DFT-PBEsol predicts that ordered AlP0.125As0.625Sb0.25 (R3m, #160) has a hole effective mass mh* harmonically averaged over directions of 0.274 m₀, a modulus of rigidity (Hill average) of 36.65 GPa, an isotropic Young's modulus in the Voigt–Reuss–Hill (VRH) scheme of 93.10 GPa, an elastic tensor component C11 of 122.6 GPa and an elastic tensor component C12 of 42.30 GPa.
DFT-PBEsol gives SrAuCuSi2 (I-4m2) (-1.6% uniaxial strain along [001]) an average volume per atom of 18 Å³/atom.
DFT-r2SCAN predicts that the niobium titanium germanide NbTiGe (I4/mmm, #139) has a ΔEf of -0.6 eV/atom.
DFT-PBEsol predicts that the sodium indium iodide Na4InI5 (Immm, #71) (at the lattice parameters of Na4AgI5) has a minimum optical phonon frequency ω_min at the Γ point (imaginary modes negative) of 20.13 1/cm.
DFT-r2SCAN gives the sodium strontium tin chloride Na2SrSnCl6 (R3, #146) an average volume per atom of 28 Å³/atom.
TASK predicts that the Mg-Ni-Al compound Mg2NiAl3 (P63/mmc, #194) has a mean density of states in a window of roughly ±0.4 eV centred on EF of 0.262 states/eV per atom.
DFT-PBEsol gives ordered Ge0.5Si0.5O2 (Cmmm, #65) (under biaxial strain of -3% in the (001) plane) an average volume per atom of 8 Å³/atom.
DFT-PBEsol predicts that Sc2GeS (R-3m, #166) (at the lattice parameters of Sc2SiS) has a mean density of states in a window of roughly ±0.2 eV centred on EF of 0.357 states/eV per atom and a Fermi velocity averaged over the Fermi surface of 4.006 10⁵ m/s.
DFT-PBEsol gives the Mn-Fe-Ni compound Mn2Fe2Ni (I4mm, #107) (remark: doubtful) a mean density of states in a window of roughly ±0.2 eV centred on EF of 1.047 states/eV per atom, a spin polarisation in the vicinity of the Fermi level of 25.10 %, a modulus of rigidity (Hill average) of 109.2 GPa, an isotropic Young's modulus in the Voigt–Reuss–Hill (VRH) scheme of 277.2 GPa, an elastic tensor component C11 of 438.0 GPa and an elastic tensor component C12 of 16.89 GPa.
DFT-r2SCAN predicts that the Cu-Sn compound CuSn4 (Ccce, #68) (ε_[010] = -1%, uniaxial) has a minimum optical phonon frequency ω_min at the Γ point (imaginary modes negative) of 35.53 1/cm.
SG4 gives Cs2Na2OAt2 (I4/mmm) (remark: doubtful) a mean clamped-ion dielectric constant of 3.720 and a directionally averaged long-wavelength refractive index of 1.929.
DFT-r2SCAN gives the Mg-Zn-Al compound MgZnAl (Cmcm, #63) an electron-phonon coupling constant λ of 0.540 and a mean free path of electrons at 300 K of 10.88 nm.
DFT-HSE06 predicts that ordered In0.75Ga0.125Al0.125P (R3m, #160) has a computed minimum direct energy gap of 1.446 eV.
DFT-HSE06 gives the magnesium silicide MgSi5 (P-6m2, #187) a ΔEf of 0.6 eV/atom.
AK13 gives Hf2S3Se (C2/m) a hole effective mass mh* harmonically averaged over directions of 0.463 m₀.
MACE-MPA-0+D3(BJ) (machine-learned potential) gives HfPt3S8 (P-3m1) (+1.5% biaxial strain in the (0001) plane) an average volume per atom of 19 Å³/atom.